DFT results

Within PET-OMat-S (machine-learned potential), MoSi3C4 (space group No. 215) (remark: not the ground state) is found to have a heat of formation of 0.2 eV atom⁻¹.

Within DFT-PBEsol, Si2CGe (space group No. 31) is found to have a heat of formation of 0.2 eV atom⁻¹.

CuAl2-type chromium diantimonide (space group No. 140) was studied in DFT (r2SCAN) (remark: doubtful: it includes the strain energy of another functional's geometry), where its heat of formation equals 0.1 eV atom⁻¹.

Within DFT-PBEsol, ordered In0.5Ga0.1Al0.4P (space group No. 6) is found to have a heat of formation of -0.3 eV atom⁻¹.

ordered Cd0.2Hg0.8S0.8Te0.1Se0.1 (space group No. 6) was studied in MACE-MPA-0 (machine-learned potential), where its heat of formation equals -0.2 eV atom⁻¹.

In2GaAl3Sb6 (space group Cm) was studied in PBEsol+D3 (remark: doubtful: it includes the strain energy of another functional's geometry), where its heat of formation equals -0.1 eV atom⁻¹.

Within SevenNet-0 (machine-learned potential), ordered Mg0.75Cd0.25O (space group No. 156) is found to have a heat of formation of -2.2 eV atom⁻¹.

Within revPBE, HfCl4 (space group P2/c) (remark: doubtful: it includes the strain energy of another functional's geometry) is found to have a heat of formation of -1.8 eV atom⁻¹. When it is measured, the formation enthalpy is -239 kcal/mol.

C40 niobium disilicide was studied in DFT-PBEsol, where its heat of formation equals -0.7 eV atom⁻¹. In the lab, it shows a formation enthalpy of -138.1 kJ/mol (hexagonal, 298 K).

ZrCuSiAs (space group No. 129) was studied in WC (remark: doubtful: it includes the strain energy of another functional's geometry), where its heat of formation equals -0.7 eV atom⁻¹.

Within revPBE+D3(BJ), ordered Al0.625In0.125Ga0.25N (space group No. 8) (remark: doubtful: it includes the strain energy of another functional's geometry) is found to have a heat of formation of -0.9 eV atom⁻¹.

Within MACE-MPA-0 (machine-learned potential), CaCd2Sb2 (space group No. 164) is found to have a heat of formation of -0.5 eV atom⁻¹.

Within r2SCAN+D3(BJ), AuCuO4F2 (space group C2) (remark: doubtful: it includes the strain energy of another functional's geometry) is found to have a heat of formation of -0.5 eV atom⁻¹.

TaW2 (space group No. 69) was studied in DFT-PBEsol (remark: doubtful: it includes the strain energy of another functional's geometry), where its heat of formation equals -0.1 eV atom⁻¹.

Within DFT (r2SCAN), HfWO4 (space group No. 65) (remark: doubtful: it includes the strain energy of another functional's geometry) is found to have a heat of formation of -2.7 eV atom⁻¹.

Within DFT (r2SCAN), ordered SrHf0.5Zr0.5O3 (space group No. 87) (remark: doubtful: it includes the strain energy of another functional's geometry) is found to have a heat of formation of -3.6 eV atom⁻¹.

Within SCAN, NaTl-type LiZn (space group Fd-3m) (remark: doubtful: it includes the strain energy of another functional's geometry) is found to have a heat of formation of -0.2 eV atom⁻¹.

GaAl2AsSb2 (space group No. 44) was studied in PBE+D3(BJ) (remark: doubtful: it includes the strain energy of another functional's geometry), where its heat of formation equals -0.2 eV atom⁻¹.

Within PET-MAD-S 1.6 (machine-learned potential), SrAl4 (space group No. 139) is found to have a heat of formation of -0.3 eV atom⁻¹.

GaAl5PSb5 (space group No. 6) was studied in r2SCAN+D3(BJ) (remark: doubtful: it includes the strain energy of another functional's geometry), where its heat of formation equals -0.3 eV atom⁻¹.

LaRh2As2 (space group No. 129) was studied in WC (remark: doubtful: it includes the strain energy of another functional's geometry), where its heat of formation equals -0.9 eV atom⁻¹.

Ta2W2CN3 (space group No. 42) was studied in rSCAN (remark: doubtful: it includes the strain energy of another functional's geometry), where its heat of formation equals -0.8 eV atom⁻¹.

HfVSe4 (space group C2/m) was studied in PBE+D3(BJ), where its heat of formation equals -1.0 eV atom⁻¹.

Within DFT (r2SCAN), Hf2ZrCN2 (space group No. 107) is found to have a heat of formation of -1.8 eV atom⁻¹.

Within PET-OMAD-S (machine-learned potential), cubic CsSnCl3 (space group Pm-3m) is found to have a heat of formation of -1.5 eV atom⁻¹.

In6P4SbAs (space group Cm) was studied in DFT (r2SCAN), where its heat of formation equals -0.3 eV atom⁻¹.

FeCo4 (space group C2/m) was studied in DFT-PBE (remark: doubtful: it includes the strain energy of another functional's geometry), where its heat of formation equals 0.0 eV atom⁻¹.

W2VMoSi8 (space group No. 2) was studied in DFT-PBEsol, where its heat of formation equals -0.5 eV atom⁻¹.

Within MACE-MPA-0 (machine-learned potential), Ti2Cr6CN3 (space group No. 5) is found to have a heat of formation of -0.5 eV atom⁻¹.

Within DFT-PBEsol, HfNbTi2O8 (space group No. 89) is found to have a heat of formation of -3.1 eV atom⁻¹.

Within r2SCAN+rVV10, HfTi (space group C2/m) (remark: doubtful: it includes the strain energy of another functional's geometry) is found to have a heat of formation of 0.0 eV atom⁻¹.

A two-dimensional (2D) nanosheet of Bi4AsTe4Cl (space group No. 12) (1 layer thick) was studied in PBE+D3(BJ), where its heat of formation equals -0.2 eV atom⁻¹.